First-principles data

Formula	Space group	Method	Volume [Å³/atom]
monoclinic NaAlSi2N4	Pc	r2SCAN	10